{"compound": "bare tungsten(110)", "system": "reaction HfCp(NMe2)3 → C11H22HfN3* + H* (by C-H scission; HfCp(NMe2)3 = (cyclopentadienyl)tris(dimethylamido)hafnium) at a full inhibitor layer of 1-hexyne (bound by BuCCH → C6H9* + ½ H2; 5.4 per nm²), less one molecule per cell,, in-plane cell area 1.48 nm², pressure of the gas 10 Pa", "method": "transition-state theory on optB88-vdW//r2SCAN+rVV10", "remark": "not checked against measurements; a product has no bond to the surface, and might desorb; an unconfirmed saddle; with estimated vibrations", "log10 of the net turnover frequency in s⁻¹ at 150 °C, neglecting competing reactions": -27.6, "log10 of the net turnover frequency in s⁻¹ at 250 °C, neglecting competing reactions": -23.7, "log10 of the net turnover frequency in s⁻¹ at 350 °C, neglecting competing reactions": -21.0}
{"compound": "bare copper(111)", "system": "reaction [I]* + Ru(EtCp)2 → EtCp* + [I]Ru(EtCp) (Ru(EtCp)2 = bis(ethylcyclopentadienyl)ruthenium) at a full inhibitor layer of iodoethane (bound by EtI → C2H5* + I*; 2.7 per nm²), less one molecule per cell,, in-plane cell area 1.48 nm², pressure of the gas 10 Pa", "method": "transition-state theory on rev-vdW-DF2//r2SCAN+rVV10", "remark": "not checked against measurements; an unconfirmed saddle; with estimated vibrations", "log10 of the net turnover frequency in s⁻¹ at 150 °C, neglecting competing reactions": -27.7, "log10 of the net turnover frequency in s⁻¹ at 250 °C, neglecting competing reactions": -21.8, "log10 of the net turnover frequency in s⁻¹ at 350 °C, neglecting competing reactions": -17.9}
{"compound": "amorphous HfO2 film surface with an areal OH density of 6.7/nm²", "system": "reaction OH* + AcOH → OAc* + H2O (AcOH = acetic acid), in-plane cell area 1.19 nm², pressure of the gas 10 Pa", "method": "transition-state theory on rev-vdW-DF2//r2SCAN+rVV10", "remark": "this method missed its lab check on sticking probabilities; one patch of a glass that a learned potential made; with estimated vibrations", "log10 of the net turnover frequency in s⁻¹ at 150 °C, neglecting competing reactions": 4.5, "log10 of the net turnover frequency in s⁻¹ at 250 °C, neglecting competing reactions": 4.5, "log10 of the net turnover frequency in s⁻¹ at 350 °C, neglecting competing reactions": 4.4, "log10 of the net turnover frequency in s⁻¹ at 450 °C, neglecting competing reactions": 4.4}
{"compound": "methylated amorphous SiO2 (a model of SiOCH), with 2.8 Si-CH3 and 1.4 OH per nm²", "system": "reaction O-H* + HfCp2Cl2 → O-Hf(C5H5)2Cl* + HCl (HfCp2Cl2 = dichlorobis(cyclopentadienyl)hafnium), 1.45 nm² cell, gas at 10 Pa", "method": "transition-state theory on r2SCAN+rVV10", "remark": "this method missed its lab check on sticking probabilities; one patch of a glass that a learned potential made; the slab may have a lower form", "log10 of the net turnover frequency in s⁻¹ at 150 °C, neglecting competing reactions": 0.2, "log10 of the net turnover frequency in s⁻¹ at 250 °C, neglecting competing reactions": -0.3, "log10 of the net turnover frequency in s⁻¹ at 350 °C, neglecting competing reactions": -0.7, "log10 of the net turnover frequency in s⁻¹ at 450 °C, neglecting competing reactions": -1.0}
{"compound": "amorphous Al2O3 with 7.2 OH per nm²", "system": "reaction [C5H7O2]* + Ru(EtCp)2 → EtCp* + [C5H7O2]Ru(EtCp)* (Ru(EtCp)2 = bis(ethylcyclopentadienyl)ruthenium) at a full inhibitor layer of acetylacetone (enol) (bound by Hacac + OH* → C5H7O2* + H2O; 3.6 per nm²), 1.11 nm² cell, gas at 10 Pa", "method": "transition-state theory on ωB97M-V//r2SCAN+rVV10", "remark": "not checked against measurements; a surface atom is drawn up, over an unknown barrier; crowded by its periodic images; from a constrained structure, not a true saddle; one patch of a glass that a learned potential made; the final products' energy is unknown; the slab has a lower form; with estimated vibrations", "log10 of the net turnover frequency in s⁻¹ at 150 °C, neglecting competing reactions": -46.4, "log10 of the net turnover frequency in s⁻¹ at 250 °C, neglecting competing reactions": -38.0, "log10 of the net turnover frequency in s⁻¹ at 350 °C, neglecting competing reactions": -32.3}
{"compound": "bare molybdenum(110)", "system": "reaction [C4H10N]* + MoCl5 → Cl* + [C4H10N]MoCl4 at a full inhibitor layer of butylamine (bound by BuNH2 → C4H10N* + ½ H2; 5.9 per nm²), in-plane cell area 1.54 nm², pressure of the gas 10 Pa", "method": "transition-state theory on optB88-vdW//r2SCAN+rVV10", "remark": "not checked against measurements; each molecule is taken to wait as the bound ion; from a constrained structure, not a true saddle; the adsorbed precursor is ionized, so this holds only at about one per cell; the top may be a constrained point on the way into the layer; with estimated vibrations", "log10 of the net turnover frequency in s⁻¹ at 250 °C, neglecting competing reactions": -14.0, "log10 of the net turnover frequency in s⁻¹ at 400 °C, neglecting competing reactions": -10.3, "log10 of the net turnover frequency in s⁻¹ at 550 °C, neglecting competing reactions": -8.5}
{"compound": "bare ruthenium(0001)", "system": "reaction Ru(cymene)(chd) → Ru(cymene)* + chd* (Ru(cymene)(chd) = (1,3-cyclohexadiene)(p-cymene)ruthenium) at a full inhibitor layer of butanethiol (bound by BuSH → C4H9S* + ½ H2; 5.7 per nm²), in-plane cell area 1.57 nm², pressure of the gas 10 Pa", "method": "transition-state theory on rev-vdW-DF2//r2SCAN+rVV10", "remark": "not checked against measurements; a surface atom is drawn up, over an unknown barrier; from a constrained structure, not a true saddle; its electronic state is in doubt; the final products' energy is unknown; with estimated vibrations", "log10 of the net turnover frequency in s⁻¹ at 150 °C, neglecting competing reactions": -97.6, "log10 of the net turnover frequency in s⁻¹ at 250 °C, neglecting competing reactions": -79.5, "log10 of the net turnover frequency in s⁻¹ at 350 °C, neglecting competing reactions": -67.2}
{"compound": "amorphous Si3N4 with 4.3 NH2 and 4.3 NH per 100 Å² of surface", "system": "reaction RuO4 → RuO4* (in which the surface's Si-N bond parts) at a full inhibitor layer of benzenethiol (bound by PhSH + NH2* → C6H5S* + NH3; 3.4 per nm²), less one molecule per cell,, in-plane cell area 1.16 nm², pressure of the gas 10 Pa", "method": "transition-state theory on HSE06-D3(BJ)//r2SCAN+rVV10", "remark": "not checked against measurements; a higher saddle may lie on the way; from a constrained structure, not a true saddle; its edge-sharing tetrahedra may be unusually reactive; one patch of a glass that a learned potential made; other bonds change too; the product can fall back, so it assumes a further step that takes 1 s; the slab has a lower form; with estimated vibrations", "log10 of the net turnover frequency in s⁻¹ at 150 °C, neglecting competing reactions": -18.7, "log10 of the net turnover frequency in s⁻¹ at 250 °C, neglecting competing reactions": -15.0, "log10 of the net turnover frequency in s⁻¹ at 350 °C, neglecting competing reactions": -12.5}